PBEsol+D3(BJ) run on MgHg₂Zn₂Se₅ (I4̄m2, tetragonal) finished: calculated band-gap energy = 0.3 eV
r2SCAN run on LaRh₃ (C2/m, monoclinic), point defect Ir_{Rh} (site 3 of 3), 1/27 substitution finished: DOS near EF (about ±0.4 eV) = 0.919 states/eV per atom